GaInCu6Au8 in Cmmm, No. 65 by WC (remark: doubtful: it includes the strain energy of another functional's geometry) => ΔEf -0.08 eV atom⁻¹
zincblende AlN, Hf at the Al position (Hf(Al)), Hf doping level: 3.7% by DFT (r2SCAN) (remark: doubtful) => total spin moment ms of the cell 0.333 μB, largest atomic spin magnetic moment 0.020 μB
FeRuBa2O6 in Fm-3m, No. 225, N at the O position (N(O)), 1 out of 24 by hybrid DFT (HSE06) (remark: not the ground state; doubtful) => largest atomic spin magnetic moment 4.168 μB
ZrHf4Se8Te2 in Cm, No. 8 by rVV10 => ΔEf -1.18 eV atom⁻¹
Sc3As2S in P-3m1, No. 164, (10-10) facet, 6.5 Å thick film by DFT (PBEsol) => vacuum work function 3.69 eV
Sc3GeN2 in P63/mmc, No. 194 by DFT (r2SCAN) => average DOS within approximately ±0.4 eV of the Fermi level 0.218 states/eV per atom
AlPt2CaSi in P4/nmm, No. 129 by optB86b-vdW => average DOS within approximately ±0.2 eV of the Fermi level 0.587 states/eV per atom
MoSi2-type AlAu2 in I4/mmm, No. 139, (100) facet, 8.3 Å thick film by vdW-DF-cx => vacuum work function 4.46 eV
ScYN2 in I41/amd, No. 141, (110) facet, 6.6 Å thick film by hybrid DFT (HSE06) => computed bandgap 1.97 eV
C14N2H6SeS in P1, No. 1 by vdW-DF3-opt2 (remark: doubtful) => direction-averaged hole mass mh (harmonic mean) 0.526 mₑ
Al2Se3 in P3m1, No. 156, atomically thin sheet, 2 monolayers by PET-MAD-S 1.6+D3(BJ) (machine-learned potential) => cleaving energy 0.41 J/m^2
Ga4RhSc5 in P4/mmm, No. 123, (110) facet, 7.0 Å thick film by DFT (r2SCAN) => vacuum work function 3.98 eV
AgPd4Ca5 in P4/mmm, No. 123 by HSE12s => computed bandgap 0.00 eV
MoTa2Ti in Immm, No. 71, (010) facet, 9.2 Å thick film by DFT (LDA) => average DOS within approximately ±0.2 eV of the Fermi level 1.108 states/eV per atom
Mg4La2AuAg in Amm2 by PET-OMAD-S (machine-learned potential) (remark: without LO-TO splitting) => highest optical phonon frequency at Γ 240 cm-1
ReInBa2O6 in Fm-3m, No. 225, Cd at the In position (Cd(In)), 1 out of 4 by DFT (PBEsol) => average DOS within approximately ±0.4 eV of the Fermi level 0.357 states/eV per atom, spin polarization near EF 74.59 %, total spin moment ms of the cell 7 μB, largest atomic spin magnetic moment 1.014 μB